First-principles data

| crystal | space group | system | functional | magnetization M [Bohr magnetons per atom] |
|---|---|---|---|---|
| MgZrCo$_4$ | F$\bar{4}$3m, no. 216 | - | rVV10 | 0.56 |
| Co$_2$Ir$_2$Rh | P4/m, no. 83 | superlattice, 1/1 stacking | MS-B86bl | 0.73 |
| YLuCr2O8 | I-4m2 | 1 + 1 superlattice | r²SCAN | 0.17 |
| NpAlGa | P6/mmm, no. 191 | superlattice, 1/1 stacking | DFT-LDA | 1.08 |